DFT results

compound & symmetry & system & functional & remark & formation enthalpy [eV] \\
\hline
Al₅CoNb & P4/mmm & neutral vacant Al site (Vac(Al)) (12-fold site), 28-atom cell, from the pure elements & r2SCAN+rVV10 & - & 1.06 \\
TiHf₂GeO₈ & P2 & neutral Ti self-interstitial (Tiᵢ), 36-atom cell, from the pure elements & DFT-PBEsol & - & 0.66 \\
Co₇Ge₂Si₂ & P6̄m2 & neutral Co antisite on the Si site (Co(Si)), 33-atom cell, from the pure elements & PET-OMat-S (machine-learned potential) & - & 1.89 \\
TiYNO₂ & I2₁2₁2₁ & neutral O self-interstitial (Oᵢ), 40-atom cell, from the pure elements & vdW-DF-cx & doubtful: it includes the strain energy of another functional's geometry & 0.63 \\
La2Zn2Al3 & P21/m & neutral Al vacancy (9-fold site), 28-atom cell, from the pure elements & PET-MAD-S 1.6 (machine-learned potential) & - & 1.35 \\
NiRu₃La₂ & R3̄m & neutral vacant Ni site (Vac(Ni)), 24-atom cell, from the pure elements & r2SCAN+rVV10 & - & 1.51 \\
Nb4CoAs & P4/mcc & neutral Co vacancy, 24-atom cell, from the pure elements & DFT-HSE06 & doubtful: it includes the strain energy of another functional's geometry & 2.52 \\
Mo₃TiS₇Se & Pm & neutral vacant Mo site (Vac(Mo)) (next to 4 S and 2 Se), 24-atom cell, from the pure elements & r2SCAN+D3(BJ) & doubtful: the cell, or its vacuum, may be too small for this result & 5.96 \\
Hf2PdNi3Al2 & P3m1 & neutral Ni-on-Al antisite (next to 6 Ni), 32-atom cell, from the pure elements & DFT-PBEsol & - & 1.42 \\
GaInCaF₆ & P312 & neutral H interstitial defect (Hᵢ), 27-atom cell, from the pure elements & SCAN+rVV10 & doubtful: it includes the strain energy of another functional's geometry & 1.65 \\
Pt₃ZrMg₂ & P4/mmm & neutral Zr antisite on the Pt site (Zr(Pt)) (next to 8 Mg and 4 Pt), 24-atom cell, from the pure elements & MACE-MPA-0 (machine-learned potential) & - & 2.56 \\
Sn₄Ge₂STe₅ & P3m1 & neutral Ge antisite on the Te site (Ge(Te)) (site 1 of 5), 36-atom cell, from the pure elements & DFT (LDA) & doubtful: it includes the strain energy of another functional's geometry & 1.38 \\
SnGaY₂Ge & P2₁/m & neutral vacant Ga site (Vac(Ga)), 30-atom cell, from the pure elements & DFT-HSE06 & doubtful: it includes the strain energy of another functional's geometry & 1.04 \\
Al₃Ta₅ & Fmmm & neutral vacant Ta site (Vac(Ta)) (11-fold site), 32-atom cell, Al-rich & PET-MAD-S 1.6 (machine-learned potential) & - & 3.01 \\
InCa₆O₈ & Fm3̄m & neutral Kr interstitial defect (Krᵢ), 30-atom cell, from the pure elements & BEEF-vdW & doubtful: it includes the strain energy of another functional's geometry & 2.37 \\
InZnTi₄N₂ & P6̄m2 & neutral vacant In site (Vac(In)), 32-atom cell, from the pure elements & DFT-PBEsol & - & 2.26 \\